| Crystal | Symmetry | Case | Functional | Remark | E_form [eV] |
|---|---|---|---|---|---|
| Ca2La4As3N2 | I4/mmm | neutral As vacancy (8-fold site), 33-atom cell, from the pure elements | r2SCAN | - | 4.45 |
| LaCu2Sb2S2O4 | I4/mmm, no. 139 | neutral antimony vacancy, 44-atom cell, from the pure elements | r2SCAN | doubtful: it includes the strain energy of another functional's geometry | 2.20 |
| Mo2IrRh | Pmm2, no. 25 | neutral rhodium vacancy, 32-atom cell, from the pure elements | r2SCAN | - | 3.24 |
| Ga5As3Sb2 | I-4m2 | neutral Ga-on-As antisite (site 1 of 2), 30-atom cell, from the pure elements | PET-MAD-S 1.6 (machine-learned potential) | - | 1.74 |
| Sn2Si5C6Ge | P1, no. 1 | neutral germanium antisite on the silicon site (site 3 of 5), 28-atom cell, from the pure elements | r2SCAN | - | 0.83 |
| Pt3TeSSe4 | P3, no. 143 | neutral tellurium antisite on the selenium site (site 2 of 2), 27-atom cell, from the pure elements | LDA | doubtful: it includes the strain energy of another functional's geometry | 0.04 |
| Ca3NbN3 | Cmcm, no. 63 | neutral calcium vacancy (5-fold site), 28-atom cell, from the pure elements | PET-OMat-S+D3(BJ) (machine-learned potential) | - | 3.48 |
| Ba2Rh | P-3m1, no. 164 | neutral hydrogen interstitial, 27-atom cell, Ba-rich | PET-OMat-S (machine-learned potential) | - | -0.57 |
| Ti3CoS6 | R-3, no. 148 | neutral cobalt antisite on the sulfur site, 30-atom cell, from the pure elements | r2SCAN | doubtful: the cells may be in different spin or electronic states, so their differences needn't come from the stated change | 2.48 |
| AgCuNiSn | P21/m | neutral Sn vacancy, 32-atom cell, from the pure elements | r2SCAN | doubtful | 0.95 |
| Mg4Ag3Sn | R-3m, no. 166 | neutral silver antisite on the magnesium site (next to 7 Ag, 6 Mg and 1 Sn), 32-atom cell, from the pure elements | PET-MAD-S 1.6 (machine-learned potential) | - | 0.42 |
| TiNbAl2 | P4/mmm | neutral Al vacancy, 32-atom cell, from the pure elements | HSE06 | doubtful: it includes the strain energy of another functional's geometry | 3.14 |
| Co3Al3Si | R-3m, no. 166 | neutral silicon interstitial, 28-atom cell, from the pure elements | r2SCAN+rVV10 | - | -0.42 |
| TiWRh3Co3 | P-4m2, no. 115 | neutral tungsten antisite on the cobalt site (next to 2 Co, 6 Rh, 2 Ti and 2 W), 32-atom cell, from the pure elements | PET-OMat-S (machine-learned potential) | - | 1.08 |
| VRu2Ga | Fm-3m, no. 225 | neutral gallium antisite on the vanadium site, 32-atom cell, from the pure elements | SOGGA | doubtful: it includes the strain energy of another functional's geometry | 0.58 |
| Ca3Cu4 | R-3, no. 148 | neutral calcium interstitial, 28-atom cell, Cu-rich | r2SCAN | doubtful: it includes the strain energy of another functional's geometry | 0.87 |